GGA-PBEsol gives a Cd_Zn^{0} center in Cd2Hg3ZnS6 (space group P3m1) (48 atoms per supercell, pure elements as reference) a defect formation energy of 0.07 eV.
HSE predicts that a V_S^{0} center (site 1 of 2) in K2PdS2 (space group Cmc2_1) (30 atoms per supercell, pure elements as reference) has a defect formation energy of 2.71 eV.